Calculated properties

Compound; Symmetry; Case; Theory; Remark; Surface energy [J/m2]
Cd2PCl; R3m; (11-20) surface, 8.6 Å film; DFT-r2SCAN; doubtful: it includes the strain energy of another functional's geometry; 0.25
CoPdNi(11-20); P3m1; 6.5-Å-thick slab; DFT-PBEsol; -; 2.16
SnGe2N4(010); P21/m; 6.4-Å-thick slab; DFT-PBEsol; -; 1.77
CoSbS(001); P213; 11.7-Å-thick slab; LAK; doubtful: it includes the strain energy of another functional's geometry; 0.81